First-principles data

When Hf2ZrW3N6 (P-6) is calculated with PBEsol, the density of electronic states g(E) within roughly 0.4 eV on either side of the Fermi level is 0.120 states/eV per atom.

We ran PBEsol on MgZn5S2Se3Te (Pm) and found that its mh* (harmonic average over directions) is 0.308 m0 and its excess enthalpy over a mechanical mixture of Pm Zn6S2Se3Te and Pm Mg6S2Se3Te is 16.83 meV per atom.